Formula & Case & Functional & Remark & Result \\
\hline
clean Ta(110) & ordered monolayer of the amine C6H7N (R-NH2 → RNH2*, R = phenyl), 4.35 molecules/nm², 2 per cell & optB88-vdW on rev-vdW-DF2 geometries & not checked against measurements; not every molecule is bonded to the surface; a ring has leant over, and binds through its carbons & average reaction energy per adsorbate (uncoated surface and gas as reference, negative = favourable) -1.64 eV \\
clean RuAl(110) & ordered monolayer of the alkyne C14H26 (R-C≡CH → RCC* + ½ H2, R = dodecyl), 3.99 molecules/nm², 1 per cell & optB88-vdW on rev-vdW-DF2 geometries & not checked against measurements; r2SCAN+rVV10's magnetism here may be an artefact & average reaction energy per adsorbate (uncoated surface and gas as reference, negative = favourable) -3.45 eV \\
uncovered (0001) surface of the hexagonal phase of La₂O₃ & ordered monolayer of the carboxylic acid C11H5F17O2 (R-COOH → RCOO* + H*, R = 1H,1H,2H,2H-perfluorodecyl, H* on a surface anion), 2.99 molecules/nm², 2 per cell & rev-vdW-DF2 & not checked against measurements; includes a rearrangement of the surface & average reaction energy per adsorbate (uncoated surface and gas as reference, negative = favourable) -2.44 eV; ΔE_rxn per unit area (vs uncoated surface + gas, negative if exothermic) -7.3 eV/nm² \\
clean Rh(111) & ordered monolayer of the amine C6H7N (R-NH2 → RNH2*, R = phenyl), 4.02 molecules/nm², 2 per cell & r2SCAN+rVV10 on rev-vdW-DF2 geometries & not checked against measurements & average reaction energy per adsorbate (uncoated surface and gas as reference, negative = favourable) -1.36 eV; bare-substrate work function 5.24 eV \\